First-principles data

CsCl-type RuV, substitutional Pd impurity at the vanadium site (Pd_V), dopant: Pd, 6.25% by HSE06 hybrid DFT → electronic density of states near the Fermi level (within about 0.4 eV) 0.687 states/eV per atom
Co5Fe11 [P4/mmm] by DFT-LDA → electronic density of states near the Fermi level (within about 0.4 eV) 0.839 states/eV per atom, DOS spin polarization near EF -28.20 %, maximum site-projected spin moment 2.545 Bohr magnetons
HfFeB4 [Cmmm], N substituting for B (site 2 of 3), 1 in 16 by r²SCAN+SOC → electronic density of states near the Fermi level (within about 0.4 eV) 0.348 states/eV per atom
MoTa2N3 [P-6m2], substitutional P impurity at the N site (P_N) (next to 6 Ta), 1 out of 12 by HSE06 hybrid DFT → electronic density of states near the Fermi level (within about 0.4 eV) 0.243 states/eV per atom
Ni3La2P4 [P-4m2] by GAM → electronic density of states near the Fermi level (within about 0.4 eV) 0.446 states/eV per atom
Ca3LaNi8 [R3m] by HSE06 hybrid DFT → electronic density of states near the Fermi level (within about 0.4 eV) 0.477 states/eV per atom
β-ZrSi [Cmcm] by AM05 → electronic density of states near the Fermi level (within about 0.4 eV) 0.347 states/eV per atom
Cr2Ti [Fd-3m], substitutional Sb impurity at the Ti site (Sb_Ti), dopant: Sb, 25% by r²SCAN+SOC → electronic density of states near the Fermi level (within about 0.4 eV) 0.619 states/eV per atom
Ga2Pt2CaBa [P-3m1], neutral antisite Ca on the Ga sublattice (Ca_Ga), 24 atoms/cell by r²SCAN+SOC → electronic density of states near the Fermi level (within about 0.4 eV) 0.546 states/eV per atom
Al7AuLa2 [C222] by DFT (PBEsol) → electronic density of states near the Fermi level (within about 0.4 eV) 0.366 states/eV per atom
Ga2Pd2MgCa [P-3m1] by BEEF-vdW (remark: doubtful) → electronic density of states near the Fermi level (within about 0.4 eV) 0.440 states/eV per atom
Rh4Pt [I4/m], neutral Pt-on-Rh antisite, 30-atom cell by HSE06 hybrid DFT → electronic density of states near the Fermi level (within about 0.4 eV) 1.022 states/eV per atom
Rh2Ta [P6_3/mmc], neutral vacant Ta site (Va_Ta), 36 atoms/cell by HSE06 hybrid DFT → electronic density of states near the Fermi level (within about 0.4 eV) 0.412 states/eV per atom
Al10Ag5Cd [Cm], small pair separation by SCAN+rVV10 → electronic density of states near the Fermi level (within about 0.4 eV) 0.327 states/eV per atom
Cu2La2O5 [Pbam], substitutional Y impurity at the La site (Y_La), 1 out of 8 by AM05 → electronic density of states near the Fermi level (within about 0.4 eV) 0.251 states/eV per atom
beta-Nb2C, substitutional Sc impurity at the Nb site (Sc_Nb), 1 out of 18 by HSE06 hybrid DFT → electronic density of states near the Fermi level (within about 0.4 eV) 0.397 states/eV per atom
ZrScMg [P4/nmm], neutral antisite Sc on the Zr sublattice (Sc_Zr), 24 atoms/cell by DFT (PBEsol) → electronic density of states near the Fermi level (within about 0.4 eV) 0.964 states/eV per atom
ZnAg2Mg [Fm-3m], substitutional Cd impurity at the Mg site (Cd_Mg), 1 out of 8 by MGGAC → electronic density of states near the Fermi level (within about 0.4 eV) 0.268 states/eV per atom
Rh2Pt2Ca3Ge4 [Immm], neutral antisite Pt on the Rh sublattice (Pt_Rh), 33 atoms/cell by r2SCAN meta-GGA → electronic density of states near the Fermi level (within about 0.4 eV) 0.380 states/eV per atom
Sc2TeSe [P-6m2], neutral antisite Se on the Te sublattice (Se_Te), 48 atoms/cell by r2SCAN meta-GGA → electronic density of states near the Fermi level (within about 0.4 eV) 0.710 states/eV per atom
SrN [C2/m], substitutional C impurity at the N site (C_N) (6-fold site), 1 out of 16 by r2SCAN meta-GGA → electronic density of states near the Fermi level (within about 0.4 eV) 0.592 states/eV per atom
Al4Ti2Sc [I4/mmm], substitutional W impurity at the Ti site (W_Ti), 1 out of 8 by HISS → electronic density of states near the Fermi level (within about 0.4 eV) 0.475 states/eV per atom
SnHfS2Te2 [P3m1], neutral vacant Sn site (Va_Sn) (next to 6 S), 36 atoms/cell by r²SCAN+D3(BJ) → electronic density of states near the Fermi level (within about 0.4 eV) 0.593 states/eV per atom
Zr3V2Ge3 [P63/mcm], neutral V vacancy, 32-atom cell by r2SCAN meta-GGA → electronic density of states near the Fermi level (within about 0.4 eV) 0.583 states/eV per atom
Sn8PtPd3 [Pm-3m] by r2SCAN meta-GGA (remark: doubtful) → electronic density of states near the Fermi level (within about 0.4 eV) 0.392 states/eV per atom
hexagonal MgB2, substitutional Sn impurity at the Mg site (Sn_Mg), 1 out of 24 by r2SCAN meta-GGA → electronic density of states near the Fermi level (within about 0.4 eV) 0.208 states/eV per atom
GaMg3 [Pmmn], neutral vacant Ga site (Va_Ga), 32 atoms/cell by r2SCAN meta-GGA → electronic density of states near the Fermi level (within about 0.4 eV) 0.351 states/eV per atom
W5Nb2C7 [P-6m2], substitutional N impurity at the C site (N_C) (site 2 of 4), dopant: N, 14.3% by r²SCAN+SOC → electronic density of states near the Fermi level (within about 0.4 eV) 0.260 states/eV per atom
YTa2N4 [Cmcm] by r²SCAN-L → electronic density of states near the Fermi level (within about 0.4 eV) 0.161 states/eV per atom
Ti3B4 [C2/m], substitutional Cd impurity at the Ti site (Cd_Ti) (7-fold site), 1 out of 15 by r²SCAN-L → electronic density of states near the Fermi level (within about 0.4 eV) 0.373 states/eV per atom
AlIn3N2AsP [P1] by DFT (PBEsol) → electronic density of states near the Fermi level (within about 0.4 eV) 0.063 states/eV per atom, mixing enthalpy with respect to Pm In3AlN2As2 and Pm In3AlN2P2 3.166 meV atom⁻¹
Pt2Si3 [P63/mmc], Pb substituting for Pt, 1 in 12 by DFT (PBEsol) → electronic density of states near the Fermi level (within about 0.4 eV) 0.303 states/eV per atom